methylated amorphous SiO2 (a model of SiOCH), with 2.8 Si-CH3 and 1.4 OH per nm², PCl3 adsorbed, 1.45 nm² cell
functional: transition-state theory on optB88-vdW//r2SCAN+rVV10
remark: not checked against measurements; one patch of a glass that a learned potential made; the slab may have a lower form
Arrhenius activation energy of molecular desorption at 250 °C: 0.59 eV
log10 of the first-order rate constant for molecular desorption in s⁻¹ at 150 °C: 9.0
log10 of the first-order rate constant for molecular desorption in s⁻¹ at 250 °C: 10.4
log10 of the first-order rate constant for molecular desorption in s⁻¹ at 350 °C: 11.3
log10 of the first-order rate constant for molecular desorption in s⁻¹ at 450 °C: 11.9

bare Ru(0001), bis(ethylcyclopentadienyl)ruthenium adsorbed on a full inhibitor layer of pyridine (bound by pyridine → pyridine*; 2.5 per nm²), 1.57 nm² cell
functional: transition-state theory on rev-vdW-DF2//r2SCAN+rVV10
remark: not checked against measurements; with estimated vibrations
Arrhenius activation energy of molecular desorption at 250 °C: 0.68 eV
log10 of the first-order rate constant for molecular desorption in s⁻¹ at 150 °C: 10.1
log10 of the first-order rate constant for molecular desorption in s⁻¹ at 250 °C: 11.7
log10 of the first-order rate constant for molecular desorption in s⁻¹ at 350 °C: 12.7

a-Si3N4 slab terminated by NH2 (4.3 nm⁻²) and NH (4.3 nm⁻²), dicarbonyl(methylcyclopentadienyl)(nitrosyl)molybdenum adsorbed on a full inhibitor layer of acetic acid (bound by AcOH + NH2* → C2H3O2* + NH3; 4.3 per nm²), less one molecule per cell,, 1.16 nm² supercell
functional: transition-state theory on HSE06-D3(BJ)//r2SCAN+rVV10
remark: not checked against measurements; one patch of a glass that a learned potential made; the slab has a lower form; with estimated vibrations
Arrhenius activation energy of molecular desorption at 250 °C: 0.78 eV
log10 of the first-order rate constant for molecular desorption in s⁻¹ at 150 °C: 8.6
log10 of the first-order rate constant for molecular desorption in s⁻¹ at 250 °C: 10.4
log10 of the first-order rate constant for molecular desorption in s⁻¹ at 350 °C: 11.6

amorphous Al2O3 surface bearing 7.2 OH groups per nm², ethanethiol adsorbed, 1.11 nm² supercell
functional: transition-state theory on r2SCAN+rVV10
remark: not checked against measurements; one patch of a glass that a learned potential made; the slab has a lower form
Arrhenius activation energy of molecular desorption at 250 °C: 0.73 eV
log10 A (s⁻¹), molecular desorption, 250 °C: 17.0
log10 of the first-order rate constant for molecular desorption in s⁻¹ at 150 °C: 8.3
log10 of the first-order rate constant for molecular desorption in s⁻¹ at 250 °C: 10.0
log10 of the first-order rate constant for molecular desorption in s⁻¹ at 350 °C: 11.1
log10 of the first-order rate constant for molecular desorption in s⁻¹ at 450 °C: 11.9

bare W(110) slab, bis(ethylbenzene)molybdenum adsorbed on a full inhibitor layer of aniline (bound by aniline → C6H6N* + ½ H2; 2.0 per nm²), less one molecule per cell,, 1.48 nm² supercell
functional: transition-state theory on r2SCAN+rVV10
remark: not checked against measurements; a structure isn't fully relaxed; with estimated vibrations
Arrhenius activation energy of molecular desorption at 250 °C: 3.72 eV
log10 A (s⁻¹), molecular desorption, 250 °C: 19.9
log10 of the first-order rate constant for molecular desorption in s⁻¹ at 150 °C: -24.5
log10 of the first-order rate constant for molecular desorption in s⁻¹ at 250 °C: -16.0
log10 of the first-order rate constant for molecular desorption in s⁻¹ at 350 °C: -10.2

bare Mo(110) slab, MoCl5 adsorbed on a full inhibitor layer of isopropanol (bound by iPrOH → C3H7O* + ½ H2; 3.9 per nm²), 1.54 nm² supercell
functional: transition-state theory on optB88-vdW//r2SCAN+rVV10
remark: not checked against measurements; the inhibitors move aside, over an unknown barrier; with estimated vibrations
Arrhenius activation energy of molecular desorption at 400 °C: 4.13 eV
log10 of the first-order rate constant for molecular desorption in s⁻¹ at 250 °C: -21.7
log10 of the first-order rate constant for molecular desorption in s⁻¹ at 400 °C: -12.8
log10 of the first-order rate constant for molecular desorption in s⁻¹ at 550 °C: -7.2

amorphous HfO2 surface bearing 6.7 OH groups per nm², methoxo(methyl)bis(methylcyclopentadienyl)hafnium adsorbed on a full inhibitor layer of trimethoxy(propyl)silane (bound by Si(nPr)(OMe)3 + H* → SiC5H13O2* + CH4O; 2.5 per nm²), 1.19 nm² supercell
functional: transition-state theory on r2SCAN+rVV10
remark: not checked against measurements; one patch of a glass that a learned potential made; with estimated vibrations
Arrhenius activation energy of molecular desorption at 250 °C: 0.72 eV
log10 A (s⁻¹), molecular desorption, 250 °C: 18.8
log10 of the first-order rate constant for molecular desorption in s⁻¹ at 150 °C: 10.2
log10 of the first-order rate constant for molecular desorption in s⁻¹ at 250 °C: 11.8
log10 of the first-order rate constant for molecular desorption in s⁻¹ at 350 °C: 12.9